DFT results

formula & case & theory & remark & NN distance around W [Å] \\
\hline
interstitial W in amorphous GeSe & charge +1 e, most stable site in each amorphous cell, cell-averaged & r²SCAN & this method missed its lab check; a learned potential made the glass & 2.49 \\